Computed values

| crystal | system | method | lowest of the three vibrational frequencies of C (host atoms fixed) [1/cm] | vibrational wavenumber of C in the frozen host (intermediate mode of three) [1/cm] | wavenumber ν̃ of the highest of three localised carbon vibrations in a static lattice [1/cm] |
|---|---|---|---|---|---|
| C at a subsurface interstitial site of the Al-terminated γ-phase TiAl(110) surface | indices of the four-atom cell, 1.5 C atoms/nm², most stable site up to 2.15 Å deep | rev-vdW-DF2 | 588 | 595 | 626 |